α-CaB4O7
functional: revTPSS
volume: 10.1 Å³/atom

orthorhombic ZnSiN2 (space group Pna21)
functional: vdW-DF2
volume: 11.0 Å³/atom